DFT results

- WZrSi2 (Pmc21): SevenNet-0 (machine-learned potential) V/N 16.1 Å3/atom
- WP, (100) film, ≈8-Å-thick layer: RPBE N(E) within ~0.2 eV of EF 0.536 states/eV per atom
- Ge5Si (Cm), neutral missing Ge atom (v_Ge) (next to 2 Ge and 2 Si), Si-rich limit, 30-atom supercell: PET-OMat-S (machine-learned potential) formation energy 2.95 eV
- Cd3Se2Te (P-3m1): r²SCAN cell parameter a 4.108 angstrom, c lattice constant 10.15 angstrom
- YCuOS (R3m), (11-20) slab, 5.7 Å thick film: PBEsol average nearest-neighbor distance 2.119 angstrom, film thickness measured between the outermost atomic centers 4.402 angstrom, minimum distance between any two atoms 2.040 angstrom
- ordered Mg1.5Zn0.5SO (Cmmm): LDA (VWN) harmonic average of the effective mass of holes over crystal directions 1.196 m_0
- In2AlP3 (P3m1), (11-20) surface, 6.2 Å film: PBE VBM depth below vacuum 5.43 eV
- CoAg (R-3m): PBEsol magnetic moment 0.84 μ_B/atom
- SnNbS3Se (Cm), sheet, 2 layers thick: r2SCAN+SOC workfunction 5.62 eV
- CdZnTe2 (R3m), neutral Cd vacancy, 28-atom cell, from the pure elements: PBE formation energy 2.34 eV
- ordered Mg0.75Zn0.125Cd0.125S (P-1): optB88-vdW (remark: doubtful) harmonic average of the effective mass of holes over crystal directions 0.717 m_0
- Zn2CdS3 (R3), N replacing S (N_S) (site 4 of 4), 1-in-12 replacement: PBE cell parameter a 6.738 angstrom, c lattice constant 19.42 angstrom, average distance from the dopant site to its 4 nearest neighbors 2.042 angstrom, per-atom volume change ΔV/V0 -3.973 %
- Cu3Co3FeNb (P-4m2), Zn replacing Co (Zn_Co) (next to 4 Co, 4 Cu and 4 Nb), dopant: Zn, 8.33%: PBE N(E) within ~0.4 eV of EF 0.810 states/eV per atom, spin polarization around the Fermi energy -40.31 %, net spin magnetisation per cell 16.24 Bohr magnetons, highest spin magnetic moment among all atomic sites 2.793 Bohr magnetons
- GeSi4C (Imm2): SevenNet-0 (machine-learned potential) (remark: doubtful: it relaxed to a cell whose proportions differ from the given one's by over 8%) Voigt–Reuss–Hill shear modulus 34.78 GPa, VRH-averaged elastic modulus E 93.51 GPa
- ordered Sr0.25Ca0.75Pb3 (Im-3m): r²SCAN V/N 30.3 Å3/atom
- CrTiN2 (P4/mmm): SevenNet-0 (machine-learned potential) V/N 9.3 Å3/atom
- B2CS (R3m), neutral missing S atom (v_S), pure-element reservoirs, 28-atom supercell: SevenNet-0 (machine-learned potential) formation energy 1.75 eV
- Bi2Sb4Se6Te3 (C2/m), sheet, 1 layer: PBE+D3(BJ) harmonic average of the effective mass of holes over crystal directions 1.010 m_0
- ordered Ga0.25Al0.75N (Pm): PBEsol low-frequency dielectric constant 9.0
- ordered W0.5Mo0.5N (Imm2), neutral N self-interstitial (N_i), 32 atoms/cell: PBE maximum host-atom displacement Δr_max 0.365 angstrom
- Ni2TiO4 (Fd-3m), Al substituting for Ti, 12.5% Al: PBEsol highest spin magnetic moment among all atomic sites 1.461 Bohr magnetons
- BiTlSeTe (R3m), (11-20) slab, 6.5 Å thick film: PBEsol electron affinity χ 4.17 eV
- BiAgO2 (C2/m), (010) slab, 7.1 Å thick film: HSE06 VBM depth below vacuum 5.60 eV
- Cu2AgPt (Pmm2), (110) slab, 4.4 Å thick film: WC workfunction 5.12 eV